Calculated properties

2×1-reconstructed Si(100) with each dimer atom terminated by one H, reaction Si-H* + HfI4 → Si-HfI3* + HI (ligand exchange on a hydrogen-ended surface), surface supercell of 1.18 nm²; transition-state theory on RPBE//r²SCAN+rVV10 (remark: not checked against measurements); log10 of the rate of crossing the barrier in s⁻¹ (from the gas at 1 Torr, per free site, 100 °C) -34.0; log10 of the rate of crossing the barrier in s⁻¹ (from the gas at 1 Torr, per free site, 200 °C) -26.6; log10 of the rate of crossing the barrier in s⁻¹ (from the gas at 1 Torr, per free site, 300 °C) -21.8; log10 of the rate of crossing the barrier in s⁻¹ (from the gas at 1 Torr, per free site, 400 °C) -18.4
α-cristobalite SiO2(101) with 4.9 single silanols per nm², etch step (*CH2)2(*O)SiF + CH3F(g) → (*CH2)(*O)SiF2 + *CH2(CH3) (CH3F breaking the Si-C back bond; CH2 in place of two of the site's O neighbours), 1.63 nm² cell; transition-state theory on ωB97M-V//r²SCAN+rVV10 with a CCSD(T) cluster correction (remark: r2SCAN+rVV10 missed its lab check on barriers); log10 of the rate of crossing the barrier in s⁻¹ (from the gas at 1 Torr, per free site, 25 °C) -53.3; log10 of the rate of crossing the barrier in s⁻¹ (from the gas at 1 Torr, per free site, 250 °C) -29.7; log10 of the rate of crossing the barrier in s⁻¹ (from the gas at 1 Torr, per free site, 600 °C) -16.8; log10 of the rate constant of crossing the barrier in s⁻¹ (from the adsorbed state, 25 °C) -49.9; log10 of the rate constant of crossing the barrier in s⁻¹ (from the adsorbed state, 250 °C) -23.6; log10 of the rate constant of crossing the barrier in s⁻¹ (from the adsorbed state, 600 °C) -9.6